{"formula": "SrO3", "sg": "Aea2", "case": "at 5 GPa", "xc": "r²SCAN", "a [angstrom]": 5.591, "b [angstrom]": 6.570, "lattice constant c [angstrom]": 5.789, "ρ [g/cm3]": 4.236, "mean nearest-neighbour (NN) spacing [angstrom]": 1.700, "shortest Sr–neighbor distance in the first coordination shell [angstrom]": 2.467}
{"formula": "Li2MgSnSe4", "sg": "No. 82", "observed": "Li2MgSnSe4 (orthorhombic): density = 3.867 g/cm³ (calculated from X-ray cell)", "xc": "HSE", "a [angstrom]": 5.981, "lattice constant c [angstrom]": 11.56, "ρ [g/cm3]": 3.797, "mean nearest-neighbour (NN) spacing [angstrom]": 2.549}
{"formula": "Ca4NAsTe", "sg": "No. 63", "xc": "r²SCAN", "a [angstrom]": 6.662, "b [angstrom]": 15.52, "lattice constant c [angstrom]": 6.669, "ρ [g/cm3]": 3.629, "mean nearest-neighbour (NN) spacing [angstrom]": 2.600}
{"formula": "BaSrAu4", "sg": "No. 12", "xc": "r²SCAN", "a [angstrom]": 9.614, "b [angstrom]": 8.099, "lattice constant c [angstrom]": 4.755, "ρ [g/cm3]": 10.42, "mean nearest-neighbour (NN) spacing [angstrom]": 2.974, "mean Ba–neighbor distance (12 nearest neighbors) [angstrom]": 3.448}
{"formula": "TiSiC2", "sg": "No. 115", "case": "pressurized to 6 GPa", "xc": "r²SCAN", "a [angstrom]": 3.158, "lattice constant c [angstrom]": 4.577, "ρ [g/cm3]": 3.637, "mean nearest-neighbour (NN) spacing [angstrom]": 1.922, "shortest C–neighbor distance in the first coordination shell [angstrom]": 1.893, "first-shell C bond distance (max.) [angstrom]": 2.010}
{"formula": "Mg3Hf3NiPd5", "sg": "No. 35", "case": "pressurized to 4 GPa", "xc": "r²SCAN", "a [angstrom]": 4.539, "b [angstrom]": 13.63, "lattice constant c [angstrom]": 6.395, "ρ [g/cm3]": 10.06, "mean nearest-neighbour (NN) spacing [angstrom]": 2.717, "shortest Mg–neighbor distance in the first coordination shell [angstrom]": 2.746}
{"formula": "RuP", "sg": "No. 63", "observed": "RuP (Pnma): density = 8.194 g/cm³ (x-ray)", "xc": "GGA-PBEsol", "a [angstrom]": 3.545, "b [angstrom]": 7.661, "lattice constant c [angstrom]": 4.369, "ρ [g/cm3]": 7.392, "mean nearest-neighbour (NN) spacing [angstrom]": 2.272}
{"formula": "BaSnN2", "sg": "No. 122", "xc": "r²SCAN", "a [angstrom]": 6.135, "lattice constant c [angstrom]": 7.884, "ρ [g/cm3]": 6.359, "mean nearest-neighbour (NN) spacing [angstrom]": 2.249, "mean Ba–neighbor distance (4 nearest neighbors) [angstrom]": 2.753}